{"formula": "multilayer WSe2 with 5 layers in AbA-CaC-AbA-CaC-AbA registry", "case": "anion positions in capital letters, lowest atomic plane first", "xc": "optB86b-vdW", "remark": "not checked against measurements", "van der Waals gap between the facing atomic planes of layers 1 and 2 from the bottom [Å]": 3.199, "van der Waals gap between the facing atomic planes of layers 2 and 3 from the bottom [Å]": 3.198, "van der Waals gap between the facing atomic planes of layers 3 and 4 from the bottom [Å]": 3.198, "van der Waals gap between the facing atomic planes of layers 4 and 5 from the bottom [Å]": 3.199}
{"formula": "5-layer stack of GaS in AbbA CaaC AbbA CaaC AbbA stacking", "case": "anion positions in capital letters, lowest atomic plane first", "xc": "DFT (LDA)", "remark": "not checked against measurements", "van der Waals gap between the facing atomic planes of layers 1 and 2 from the bottom [Å]": 3.024, "van der Waals gap between the facing atomic planes of layers 2 and 3 from the bottom [Å]": 3.017, "van der Waals gap between the facing atomic planes of layers 3 and 4 from the bottom [Å]": 3.017, "van der Waals gap between the facing atomic planes of layers 4 and 5 from the bottom [Å]": 3.024}
{"formula": "a 5-layer stack of BN in Ab Bc Ab Ca Ac stacking", "case": "sites lettered from the bottom, anions in capitals", "xc": "optB86b-vdW", "remark": "not checked against measurements", "van der Waals gap between the facing atomic planes of layers 1 and 2 from the bottom [Å]": 3.258, "van der Waals gap between the facing atomic planes of layers 2 and 3 from the bottom [Å]": 3.249, "van der Waals gap between the facing atomic planes of layers 3 and 4 from the bottom [Å]": 3.247, "van der Waals gap between the facing atomic planes of layers 4 and 5 from the bottom [Å]": 3.271}
{"formula": "6-layer stack of H-MoTe2 in AbA BcB CaC AbA BcB CaC stacking", "case": "anion positions in capital letters, lowest atomic plane first", "xc": "DFT (LDA)", "remark": "not checked against measurements", "van der Waals gap between the facing atomic planes of layers 1 and 2 from the bottom [Å]": 3.330, "van der Waals gap between the facing atomic planes of layers 2 and 3 from the bottom [Å]": 3.342, "van der Waals gap between the facing atomic planes of layers 3 and 4 from the bottom [Å]": 3.344, "van der Waals gap between the facing atomic planes of layers 4 and 5 from the bottom [Å]": 3.341, "van der Waals gap between the facing atomic planes of layers 5 and 6 from the bottom [Å]": 3.330}
{"formula": "5L-WS2 (AbA BcB CaC AbA BcB)", "case": "anion positions in capital letters, lowest atomic plane first", "xc": "r²SCAN+rVV10", "van der Waals gap between the facing atomic planes of layers 1 and 2 from the bottom [Å]": 3.131, "van der Waals gap between the facing atomic planes of layers 2 and 3 from the bottom [Å]": 3.120, "van der Waals gap between the facing atomic planes of layers 3 and 4 from the bottom [Å]": 3.120, "van der Waals gap between the facing atomic planes of layers 4 and 5 from the bottom [Å]": 3.131}
{"formula": "5-layer stack of MoS2 in AbA BcB CbC BaB AcA stacking", "case": "anion positions in capital letters, lowest atomic plane first", "xc": "optB86b-vdW", "remark": "not checked against measurements", "van der Waals gap between the facing atomic planes of layers 1 and 2 from the bottom [Å]": 3.036, "van der Waals gap between the facing atomic planes of layers 2 and 3 from the bottom [Å]": 3.058, "van der Waals gap between the facing atomic planes of layers 3 and 4 from the bottom [Å]": 3.036, "van der Waals gap between the facing atomic planes of layers 4 and 5 from the bottom [Å]": 3.036}
{"formula": "a 3-layer stack of MoSe2 in AbA BaB AbA stacking", "case": "sites lettered from the bottom, anions in capitals", "xc": "DFT (LDA)", "remark": "not checked against measurements", "van der Waals gap between the facing atomic planes of layers 1 and 2 from the bottom [Å]": 3.051, "van der Waals gap between the facing atomic planes of layers 2 and 3 from the bottom [Å]": 3.051}
{"formula": "monolayer MoS2 sandwiched between two WS2 monolayers in AbA BcB CaC registry (lettered from the bottom)", "case": "site order bottom to top, uppercase = anion, coherently strained layers", "xc": "optB86b-vdW", "remark": "not checked against measurements", "van der Waals gap between the facing atomic planes of layers 1 and 2 from the bottom [Å]": 3.052, "van der Waals gap between the facing atomic planes of layers 2 and 3 from the bottom [Å]": 3.055}
{"formula": "4-layer stack of MoSi2N4 in AbBcBbA BcCaCcB AbBcBbA BcCaCcB stacking", "case": "anion positions in capital letters, lowest atomic plane first", "xc": "DFT (LDA)", "remark": "not checked against measurements", "van der Waals gap between the facing atomic planes of layers 1 and 2 from the bottom [Å]": 2.998, "van der Waals gap between the facing atomic planes of layers 2 and 3 from the bottom [Å]": 2.995, "van der Waals gap between the facing atomic planes of layers 3 and 4 from the bottom [Å]": 2.998}
{"formula": "stack of α-In2Se3-type In2S3 (fourfold side up), α-In2Se3-type In2S3 (fourfold side down) and α-In2Se3-type In2S3 (fourfold side up) (bottom to top) in AcBbA BcCaB CbAaC stacking", "case": "anion positions in capital letters, lowest atomic plane first", "xc": "rev-vdW-DF2", "remark": "not checked against measurements", "van der Waals gap between the facing atomic planes of layers 1 and 2 from the bottom [Å]": 2.958, "van der Waals gap between the facing atomic planes of layers 2 and 3 from the bottom [Å]": 2.892}
{"formula": "4-layer stack of InSe in AbbA CaaC AccA CbbC stacking", "case": "anion positions in capital letters, lowest atomic plane first", "xc": "DFT (LDA)", "remark": "not checked against measurements", "van der Waals gap between the facing atomic planes of layers 1 and 2 from the bottom [Å]": 2.876, "van der Waals gap between the facing atomic planes of layers 2 and 3 from the bottom [Å]": 2.954, "van der Waals gap between the facing atomic planes of layers 3 and 4 from the bottom [Å]": 2.876}
{"formula": "a stack of WSe2, MoSe2 and WSe2 (bottom to top) in AbA BcB AbA stacking", "case": "sites lettered from the bottom, anions in capitals, strained to a common lattice", "xc": "rev-vdW-DF2", "remark": "not checked against measurements", "van der Waals gap between the facing atomic planes of layers 1 and 2 from the bottom [Å]": 3.165, "van der Waals gap between the facing atomic planes of layers 2 and 3 from the bottom [Å]": 3.165}
{"formula": "3-layer stack of GaSe in AbbA BccB AbbA stacking", "case": "anion positions in capital letters, lowest atomic plane first", "xc": "optB86b-vdW", "remark": "not checked against measurements", "van der Waals gap between the facing atomic planes of layers 1 and 2 from the bottom [Å]": 3.218, "van der Waals gap between the facing atomic planes of layers 2 and 3 from the bottom [Å]": 3.218}
{"formula": "stack of α-In2Se3 (fourfold side down), α-In2Se3 (fourfold side up) and α-In2Se3 (fourfold side down) (bottom to top) in AbBcA CaBbC AbBcA stacking", "case": "anion positions in capital letters, lowest atomic plane first", "xc": "optB86b-vdW", "remark": "not checked against measurements", "van der Waals gap between the facing atomic planes of layers 1 and 2 from the bottom [Å]": 3.010, "van der Waals gap between the facing atomic planes of layers 2 and 3 from the bottom [Å]": 2.960}
{"formula": "a stack of α-In2Se3-type Ga2Se3 (fourfold side down), α-In2Se3-type Ga2Se3 (fourfold side down) and α-In2Se3-type Ga2Se3 (fourfold side up) (bottom to top) in AbBcA BaAcB AcBbA stacking", "case": "sites lettered from the bottom, anions in capitals", "xc": "rev-vdW-DF2", "remark": "not checked against measurements; rough, as the gap is nearly or fully closed", "van der Waals gap between the facing atomic planes of layers 1 and 2 from the bottom [Å]": 3.162, "van der Waals gap between the facing atomic planes of layers 2 and 3 from the bottom [Å]": 3.026}